[PBE] ordered Zr0.5Ti0.5O2, (001) film, film thickness ca. 8 Å, Miller indices {001} in the underlying tetragonal lattice, S substitution at the outermost O positions: mean distance to the nearest neighbour = 2.047 Å, height between the outermost atoms = 7.821 Å, distance from a replaced site to the nearest atom of the rest of the film = 2.280 Å
[PBE] PbSnSeTe (#160): lattice constant a = 4.463 Å, lattice constant c = 21.94 Å
[PBE] BeGeAs2 (R3m), Te substituting for As (next to 1 Be and 3 Ge), 1 in 14: density of states within about 0.4 eV of the Fermi level = 0.120 states/eV per atom
[PBE] SnSi5 (P3m1), Mg substituting for Si (site 2 of 5), 1 in 20: substitution energy = 1.28 eV
[PBEsol] SrCaSn (#62), (010) face, 10.3 Å thick layer: ionization energy = 3.03 eV
[PBEsol] CdPb2Cl6 (#162): bulk modulus = 38 GPa
[PBE] GaAl5AsP5 (Pmm2): mean electron mass = 0.32 m_e
[LDA] MoSSe (P3m1), neutral Mo vacancy (site 1 of 4), 36-atom cell: largest spin moment on one atom = 0.000 μB